DFT results

In-Ga-Bi compound In$_3$GaBi$_2$ (Pmc2$_1$, no. 26)
functional: r2SCAN+rVV10
NN In–Bi separation: 3.05 angstrom
NN Ga–Bi separation: 3.16 angstrom
minimum In–In interatomic distance: 3.23 angstrom

MoMnCo4 (F-43m)
functional: r2SCAN
minimum Co–Co interatomic distance: 2.32 angstrom
NN Mn–Co separation: 2.74 angstrom
NN Mo–Co separation: 2.74 angstrom

monoclinic Mg$_2$B$_2$O$_5$
functional: r2SCAN
NN B–O separation: 1.34 angstrom
NN Mg–O separation: 2.00 angstrom

Sc-Mg-Zr compound Sc$_{14}$MgZr (Amm2, no. 38)
functional: r2SCAN
NN Sc–Mg separation: 3.05 angstrom
minimum Sc–Sc interatomic distance: 3.11 angstrom
NN Sc–Zr separation: 3.13 angstrom

C$_{20}$H$_{30}$Cl$_2$MnN$_8$O$_4$ (P$\bar{1}$, no. 2)
functional: r2SCAN+rVV10
NN Mn–N separation: 2.17 angstrom

Ba-Ir-In compound Ba$_3$Ir$_3$In (Cmcm, no. 63)
functional: r2SCAN
minimum Ir–Ir interatomic distance: 2.50 angstrom
NN Ir–In separation: 2.78 angstrom
NN Ba–Ir separation: 3.09 angstrom

barium hafnium ruthenium oxide (Ba$_3$HfRu$_2$O$_9$) (P6$_3$/mmc, no. 194)
functional: r2SCAN
NN Ru–O separation: 1.99 angstrom
NN Hf–O separation: 2.07 angstrom
NN Ba–O separation: 2.88 angstrom

AgSeS$_5$ (P$\bar{1}$, no. 2)
functional: r2SCAN+rVV10
minimum S–S interatomic distance: 2.02 angstrom
NN Se–S separation: 2.25 angstrom
NN Ag–S separation: 2.43 angstrom
NN Ag–Se separation: 2.55 angstrom

V-Ag-Al compound VAgAl$_2$ (P4/mmm, no. 123)
functional: r2SCAN
NN V–Al separation: 2.71 angstrom
minimum Ag–Ag interatomic distance: 2.76 angstrom

KMoO$_3$F (P2$_1$/m, no. 11)
functional: r2SCAN
NN Mo–O separation: 1.71 angstrom
NN Mo–F separation: 2.09 angstrom
NN K–F separation: 2.60 angstrom

AgBSe$_2$ (P2$_1$, no. 4)
functional: r2SCAN
NN B–Se separation: 1.94 angstrom
NN Ag–Se separation: 2.58 angstrom

silver bismuth indium sulfide (Ag$_4$Bi$_3$InS$_8$) (R$\bar{3}$m, no. 166)
functional: r2SCAN
NN In–S separation: 2.70 angstrom
NN Ag–S separation: 2.75 angstrom
NN Bi–S separation: 2.82 angstrom